compound, system, functional, remark, ¹⁷O nuclear quadrupole coupling e²Qq/h [MHz], spin-up minus spin-down electron count in the atom's Voronoi cell [electrons]
alpha-quartz silica, "aluminum–arsenic complex (Al(Si)–As(Si)), charge +1, spin 1/2, about C1 symmetry, nucleus: O with 2 Si at 1.60 to 1.63 Å, 2.62 Å from the atom with the most spin", r²SCAN on HSE06 geometries, "HSE06, which gave the structure, may spread the hole too far", -4.75, 0.028